TaMo2N2 (P6_3/mmc, hexagonal) by r2SCAN meta-GGA → ρ 11.54 g/cc, E_coh 6.48 eV/atom, DOS at E_F 0.44 per eV per atom